First-principles data

monoclinic HfO2 (P21/c), vacancy of O, charge -2, spin 1, on the O site with 4 Hf at a mean 2.20 Å, about C1 symmetry, nucleus: Hf with 7 O at 2.06 to 2.24 Å, 3.42 Å from the atom with the most spin by r²SCAN on HSE06 geometries (remark: hardly checked against measurements for such a metal; the ground state is unsure; the orbital term is left out, and may be large; the isotropic part lacks core polarization) -> isotropic ¹⁷⁷Hf hyperfine coupling a 9.96 MHz, axial ¹⁷⁷Hf hyperfine coupling b (A∥ = a + 2b) -0.42 MHz